| formula | space group | case | functional | remark | result |
|---|---|---|---|---|---|
| Rb2GeClBr3 | Immm | - | r2SCAN meta-GGA | - | mean atomic volume 35 A^3/atom |
| tetragonal SrMg$_{2}$InZn | I4mm | - | PET-OMAD-S (machine-learned potential) | - | mean atomic volume 25 A^3/atom |
| Ge4S7Te | Pm | on the lattice of Hf4S7Te | rVV10 | - | N(E) within ~0.4 eV of E$_{F}$ 0.294 states/eV per atom |
| orthorhombic CoCuPt$_{8}$ | Cmmm | - | SOGGA | doubtful: it includes the strain energy of another functional's geometry | E$_{form}$ 0.0 eV per atom |
| monoclinic In$_{3}$GaSe$_{2}$S$_{2}$ | Cm | - | r2SCAN+D3(BJ) | - | electron band mass 0.28 m_e |
| monoclinic SrZnIn | C2/m | - | HSE06 hybrid DFT | - | mean atomic volume 27 A^3/atom |
| GeAs4STe6 | P-3m1 | - | r2SCAN+rVV10 | - | direction-averaged hole mass m$_{h}$ (harmonic mean) 0.227 m_e |
| trigonal TiPdB | P$\bar{3}$m1 | - | r2SCAN+rVV10 | - | E$_{form}$ -0.8 eV per atom |
| Y4GaSi3 | Cm | - | DFT (PBEsol) | - | mean atomic volume 22 A^3/atom |
| rhombohedral Nb$_{2}$CoIr$_{3}$ | R$\bar{3}$m | - | AM05 | - | E$_{form}$ -0.3 eV per atom |
| Sr2NiAuP2 | P-6m2 | - | PET-OMat-S (machine-learned potential) | - | single-crystal elastic constant C44 33.58 GPa; Hill-averaged Poisson ratio 0.287; longitudinal acoustic velocity (polycrystalline average) 4.325 km s⁻¹; v$_{t}$ (polycrystal) 2.365 km s⁻¹; Θ$_{D}$ (elastic) 280.1 K |
| monoclinic BaSiP$_{2}$O$_{8}$ | C2/m | at 1.5 GPa | r2SCAN+D4 | - | static relative permittivity 8 |
| cubic Ba$_{2}$MgCrO$_{6}$ | Fm$\bar{3}$m | - | HSE06 hybrid DFT | - | electron band mass 1.10 m_e |
| trigonal Ga$_{2}$AlN$_{2}$P | P3m1 | - | r2SCAN meta-GGA | - | E$_{form}$ -0.6 eV per atom |
| triclinic Sb$_{3}$AsNb$_{4}$O$_{16}$ | P1 | - | DFT (PBEsol) | - | bulk modulus K 63 GPa |
| tetragonal TiHf | P4/mmm | - | DFT-LDA | - | computed bandgap 0.0 eV |